DD-PBE0 on HSE06 geometries predicts that the Va$_{O}$-Nb$_{Hf}$ complex in monoclinic HfO$_{2}$ (charge +2, spin 1/2, on the O site with 3 Hf at a mean 2.08 Å, about C1 symmetry, nucleus: Nb with 6 O at 1.92 to 2.24 Å, part of the defect and with the most spin) (remark: transition-metal guests' couplings missed their lab check; much of the isotropic part may be the PAW potential's error; the PAW potential put a test molecule's isotropic part far off; the orbital term is left out, and may be large) has an A$_{iso}$(⁹³Nb) of 153 MHz.